According to DFT-r2SCAN, Be4SiO6 (C222) has a net magnetic moment of 0.00 μB/atom. At the DFT-r2SCAN level, LaMnB4 (Cmmm) shows a net magnetic moment of 0.00 μB/atom. At the DFT-HSE06 level, La2Y2Hf3O12 (P-1) shows a net magnetic moment of 0.00 μB/atom. According to DFT-PBEsol, V2Au3N (P-3m1) has a net magnetic moment of 0.00 μB/atom. At the DFT-r2SCAN level, Ti3W2MoC6 (R-3m) shows a net magnetic moment of 0.00 μB/atom. At the DFT-PBEsol level, cubic tungsten carbide shows a net magnetic moment of 0.00 μB/atom. According to DFT-r2SCAN, NaCu2AsS4 (Pmn2_1) has a net magnetic moment of 0.00 μB/atom. According to r²SCAN+rVV10, ZnB4N4 (P-3m1) has a net magnetic moment of 0.00 μB/atom.